First-principles data

Formula; Symmetry; System; Functional; Remark; Result; measured
Cs2NiO2 (110); I4/mmm; slab thickness = 6.2 Å; PET-OMat-S (machine-learned potential); -; surface energy 0.1 J/m2; -
Ti2PtNiSi2 (010); P21/m; slab thickness = 7.4 Å; DFT-PBEsol; -; surface energy 2.7 J/m2; -
TiGeO4 (001); P-421m; slab thickness = 11.8 Å; DFT-r2SCAN; doubtful: it includes the strain energy of another functional's geometry; surface energy 2.1 J/m2; -
YSc5N6 (100); C2/m; slab thickness = 20.6 Å; DFT-r2SCAN; doubtful: it includes the strain energy of another functional's geometry; surface energy 1.5 J/m2; -
niobium carbide; P63/mmc; -; RPBE; -; formation energy -0.5 eV/atom; NbC (cubic face-centered, Fm-3m): formation enthalpy = -33.7 kcal/mol, or -0.731 eV/atom
CdCl2; P-4m2; sheet, 2 layers; PBE+D3(BJ); -; ionization energy 7.9 eV; -
GaSb; -; (110) film, about 9 Å thick, with P for the outermost Sb; PBEsol+D3; -; ionization energy 4.7 eV; -
cobalt (110); Fm-3m; slab thickness = 5.0 Å; DFT-r2SCAN; -; "density of states at the Fermi level 1.134 states/eV per atom; spin polarisation near the Fermi level -69.89 %; largest spin moment on one atom 2.060 μB"; -
ScP; P63/mmc; (11-20) surface, 5.5 Å film; DFT-r2SCAN; doubtful: it includes the strain energy of another functional's geometry; surface energy 1.7 J/m2; -
Zr2N; P42/mnm; -; DFT-PBEsol; -; density of states within about 0.4 eV of the Fermi level 0.509 states/eV per atom; -
InGaO3 (0001); R-3; slab thickness = 14.3 Å; DFT-PBE; -; ionization energy 6.1 eV; -
I-copper tungsten sulfide; -; 2D sheet, layer count 1; DFT (LDA); -; hole mass (harmonic mean over directions) 0.533 m_e; -
smithsonite (zinc carbonate); R-3c; -; DFT-PBE; -; "density 4.244 g/cm³; mean distance to the nearest neighbour 1.468 Å; lattice constant a 4.720 Å; lattice constant c 15.26 Å; mean distance from Zn to its 6 nearest neighbours 2.145 Å"; density = 4.434 g/cm³ (smithsonite, from X-ray cell), a = 4.653, c = 15.025 Å (calcite type (smithsonite), 299 K, X-ray diffraction)
In2CO (11-20); P3m1; slab thickness = 5.6 Å; SevenNet-l3i5 (machine-learned potential); -; surface energy 1.0 J/m2; -
Hf2ZrTiO8; Cmm2; -; DFT-PBE; -; volume 12 Å³/atom; -
C40 niobium disilicide (0001); -; slab thickness = 13.1 Å; DFT-PBEsol; -; surface energy 2.5 J/m2; -
alpha-Hg3S2Cl2; -; -; r2SCANh; -; "calculated widest gap near the Fermi level 3.110 eV; calculated gap between filled and empty levels 3.110 eV"; band gap = 2.56 eV (indirect)
cadmium metastannate; C2/m; N_O defect (next to 3 Cd and 1 Sn), 16.7% N doping; DFT-PBEsol; doubtful; largest spin moment on one atom 0.550 μB; -
NbSiC2; P3m1; -; DFT-r2SCAN; -; "lattice constant a 3.206 Å; lattice constant c 16.46 Å"; -
NaCl-type barium selenide (110); -; slab thickness = 13.9 Å; DFT-PBEsol; -; surface energy 0.7 J/m2; -
In5SbPAs3; P1; -; DFT-PBEsol; -; volume 29 Å³/atom; -
rutile hafnium oxide; -; -; DFT-r2SCAN; -; calculated smallest direct gap 4.532 eV; HfO2 (phase not stated): smallest direct gap = 5.9 eV
ordered Zn0.25Cd0.75O; P-43m; -; revPBE; -; energy of mixing from ZnO and CdO in the F-43m structure 13.70 meV/atom; -
titanium dioxide-II (001); Pbcn; slab thickness = 9.8 Å; rigid-ion Morse (force field); -; surface energy 1.7 J/m2; TiO2 (rutile, P42/mnm): mean surface energy = 2.2 J/m² (anhydrous surface)